* bare W(110) versus methylated amorphous SiO2 (a model of SiOCH), with 2.8 Si-CH3 and 1.4 OH per nm², initial uptake of tetrakis(dimethylamido)hafnium after the inhibitor bis(dimethylamino)dimethylsilane (100 Pa; a layer with a one-molecule gap in each cell wherever it stays, which leaves SiOCH with none), precursor at 10 Pa: transition-state theory on rev-vdW-DF2//r²SCAN+rVV10 (no better than guessing on published processes) (remark: this method missed its lab check on sticking probabilities; first steps on ideal surfaces, not a film's selectivity; one patch of a glass that a learned potential made; the slab may have a lower form; this approach missed its lab check on selectivity; uptake on SiOCH may be too high; uptake on W(110) may be too high) log10 of the uptake rate on W(110) over that on SiOCH (150 °C) 0.0, log10 of the uptake rate on W(110) over that on SiOCH (250 °C) 0.0, log10 of the uptake rate on W(110) over that on SiOCH (350 °C) 0.0